## K₂Na₂OICl (I4mm, tetragonal)
DFT (r2SCAN) results
energy of mixing ΔE_mix (reference states: K₂Na₂OI₂ and K₂Na₂OCl₂, both in space group I4/mmm): 12.47 meV per atom